Task: estimate the PET-MAD-S 1.6 (machine-learned potential) result for ordered Sn0.5Ge1.5C in P3m1, no. 156 (at 5 GPa) (remark: without LO-TO splitting).
Answer: maximum zone-center phonon frequency (no LO-TO splitting) 707 cm-1

Task: estimate the DFT-r2SCAN result for GaAl3BAs5 in R3m, no. 160 (-2.25% biaxial strain in the (0001) plane, other dimensions held) (remark: without LO-TO splitting).
Answer: maximum zone-center phonon frequency (no LO-TO splitting) 654 cm-1

Task: estimate the PET-OMAD-S (machine-learned potential) result for CrB-type vanadium monoboride in Cmcm, no. 63 (+1.2% biaxial strain in the (100) plane) (remark: without LO-TO splitting).
Answer: maximum zone-center phonon frequency (no LO-TO splitting) 753 cm-1

Q: What does DFT-r2SCAN give for W2NiAl3 in R-3m (remark: without LO-TO splitting)?
A: The maximum zone-center phonon frequency (no LO-TO splitting) is 608 cm-1.

Q: What does DFT-r2SCAN give for rhombohedral tricalcium silicate (+0.5% uniaxial strain along [0001]) (remark: without LO-TO splitting)?
A: The maximum zone-center phonon frequency (no LO-TO splitting) is 967 cm-1.

Q: What does DFT-PBEsol give for thortveitite-type magnesium pyrophosphate (remark: without LO-TO splitting)?
A: The maximum zone-center phonon frequency (no LO-TO splitting) is 1111 cm-1.

Q: What does MACE-MPA-0 (machine-learned potential) give for LiCo2Si in Fm-3m, no. 225 (remark: without LO-TO splitting)?
A: The maximum zone-center phonon frequency (no LO-TO splitting) is 467 cm-1.

Task: estimate the r2SCAN+D3(BJ) result for Bi2OS2 in P4/nmm, no. 129 (+3% biaxial strain in the (110) plane) (remark: without LO-TO splitting).
Answer: maximum zone-center phonon frequency (no LO-TO splitting) 470 cm-1

Task: estimate the DFT-PBEsol result for BaIn2Te4 in P4/nbm (remark: without LO-TO splitting).
Answer: maximum zone-center phonon frequency (no LO-TO splitting) 189 cm-1

Q: What does DFT-r2SCAN give for YHOSe in P21/m (-1.5% biaxial strain in the (001) plane) (remark: without LO-TO splitting)?
A: The maximum zone-center phonon frequency (no LO-TO splitting) is 3646 cm-1.

Q: What does DFT-r2SCAN give for L12 TiCo3 in Pm-3m, no. 221 (-1.2% biaxial strain in the (110) plane) (remark: doubtful; without LO-TO splitting)?
A: The maximum zone-center phonon frequency (no LO-TO splitting) is 314 cm-1.

Task: estimate the DFT-PBEsol result for ordered AlP0.5Sb0.5 in R3m, no. 160 (+0.75% uniaxial strain along [0001]) (remark: without LO-TO splitting).
Answer: maximum zone-center phonon frequency (no LO-TO splitting) 423 cm-1

Task: estimate the PET-OMat-S (machine-learned potential) result for YRu2Sb2 in I4/mmm, no. 139 (remark: without LO-TO splitting).
Answer: maximum zone-center phonon frequency (no LO-TO splitting) 253 cm-1

Task: estimate the DFT-r2SCAN result for YSc2In2N5 in R-3m, no. 166 (-1.5% biaxial strain in the (0001) plane) (remark: without LO-TO splitting).
Answer: maximum zone-center phonon frequency (no LO-TO splitting) 639 cm-1

Q: What does HSE12s give for hexagonal Sc3In (remark: without LO-TO splitting)?
A: The maximum zone-center phonon frequency (no LO-TO splitting) is 249 cm-1.

Task: estimate the SevenNet-l3i5 (machine-learned potential) result for NiCuTe in F-43m (remark: without LO-TO splitting).
Answer: maximum zone-center phonon frequency (no LO-TO splitting) 171 cm-1

Q: What does HSE12 give for L21 HfCo2Ga (-3% uniaxial strain along [111]) (remark: doubtful; without LO-TO splitting)?
A: The maximum zone-center phonon frequency (no LO-TO splitting) is 237 cm-1.

Task: estimate the rVV10 result for Bi2Te3-type indium(III) telluride (+1.5% uniaxial strain along [11-20]) (remark: without LO-TO splitting).
Answer: maximum zone-center phonon frequency (no LO-TO splitting) 131 cm-1

Task: estimate the MACE-MPA-0 (machine-learned potential) result for Ti2FeIr2CuGa2 in P-4m2 (remark: without LO-TO splitting).
Answer: maximum zone-center phonon frequency (no LO-TO splitting) 262 cm-1

Task: estimate the DFT-r2SCAN result for NiSn in Cmcm, no. 63 (remark: without LO-TO splitting).
Answer: maximum zone-center phonon frequency (no LO-TO splitting) 229 cm-1

Task: estimate the HISS result for Hf4N in Cmmm, no. 65 (remark: without LO-TO splitting).
Answer: maximum zone-center phonon frequency (no LO-TO splitting) 552 cm-1

Task: estimate the PET-MAD-S 1.6 (machine-learned potential) result for MgCdIn4O8 in F-43m, no. 216 (remark: without LO-TO splitting).
Answer: maximum zone-center phonon frequency (no LO-TO splitting) 621 cm-1

Q: What does DFT-r2SCAN give for Na2HfCl4Br2 in I4/m, no. 87 (remark: without LO-TO splitting)?
A: The maximum zone-center phonon frequency (no LO-TO splitting) is 307 cm-1.

Task: estimate the DFT-PBEsol result for SrAgO2 in P4/mmm (remark: without LO-TO splitting).
Answer: maximum zone-center phonon frequency (no LO-TO splitting) 564 cm-1